Calculated properties

crystal & space group & case & method & remark & result \\
\hline
germanium(II) sulfide (GeS) & - & $\mathrm{As_{S}}$ center in a sheet, site fraction 1/16 & GGA-PBE & - & workfunction 4.7 eV \\
cubic CoCuAl intermetallic & F$\bar{4}$3m & - & MACE-MPA-0 (machine-learned potential) & - & V/N 14 Å³ per atom \\
trigonal hafnium zirconium tungsten nitride Hf$_2$ZrW$_3$N$_6$ & P3 & - & PET-MAD-S 1.6 (machine-learned potential) & - & ΔE$_f$ -1.1 eV per atom \\
cubic TaRu$_3$ intermetallic & Pm$\bar{3}$m & - & GGA-PBE & - & electronic DOS in a window of about ±0.2 eV centered on the Fermi energy 1.088 states/eV per atom; average v$_F$ 4.923 10⁵ m/s \\
Sb4S3Te3 & - & neutral Sb vacancy (next to 1 S and 5 Te) in a sheet, 20-atom cell, from the pure elements & PET-OMat-S (machine-learned potential) & - & formation energy 1.0 eV \\
cubic barium tin titanium oxide Ba$_2$SnTiO$_6$ & Fm$\bar{3}$m & $\mathrm{Ta_{Sn}}$ center, site fraction 1/4 & r²SCAN & doubtful & theoretical largest spacing between adjacent energy levels near the Fermi level 3.103 eV \\
trigonal ordered Ga$_{0.5}$Al$_{0.5}$N & P3m1 & $\mathrm{V_{Al}}$ (q = 0) center, (0001) biaxial strain ε = +0.5%, 36-atom cell, relative to the pure elements & GGA-PBEsol & - & formation energy 9.4 eV \\
orthorhombic strontium copper oxide SrCu$_2$O$_3$ & Pmmn & (100)-oriented surface, d$_{slab}$ = 8.0 Å & r2SCAN+D4 & - & surface energy 1.1 J/m2 \\
TaMoS4 & P-6m2 & - & PBE+D3(BJ) & - & electronic DOS in a window of about ±0.4 eV centered on the Fermi energy 0.330 states/eV per atom \\
platinum digermanide (PtGe$_2$) & - & (100) surface slab, roughly 12 Å in thickness, outermost Ge sites occupied by Al & GGA-PBE & - & workfunction 4.3 eV \\
rhombohedral In$_4$NP$_2$As & R3m & (11$\bar{2}$0)-oriented surface, d$_{slab}$ = 8.1 Å & GGA-PBEsol & - & theoretical minimum direct energy gap 0.757 eV \\
orthorhombic yttrium scandium indium nitride YSc$_3$In$_2$N$_6$ & Pmm2 & $\mathrm{N_{i}}$ (q = 0) center, supercell size: 24 atoms, reference: pure elements & LDA & doubtful: it includes the strain energy of another functional's geometry & formation energy 1.1 eV \\